Crystal	System	Method	Remark	per-cell infrared absorption intensity for light polarized normal to the surface [km/mol]
Q³ α-cristobalite SiO2(101) surface (4.9 SiOH nm⁻²)	band of the Si-O stretch of O bonded to Hf and Si (mixed with the Hf-O stretch of O bonded to Hf and Si; one mode per cell) at the reacting site after the step O-HfCl3* + H2O → O-HfCl2(OH)* + HCl (earlier: HfCl4 binds at O-H and loses Cl as HCl), supercell cross-section 1.6 nm²	r2SCAN+rVV10	not checked against measurements; the product may have lower forms	170
bare Si(100), with buckled dimers (p(2×2))	band of the C-H stretch of CH3 bonded to N (one mode per cell) at the reacting site after the step Hf(NEtMe)4 → Hf(NEtMe)3* + NEtMe*, 1.2 nm² cell	PBEsol	not checked against measurements; the product may have lower forms	4.9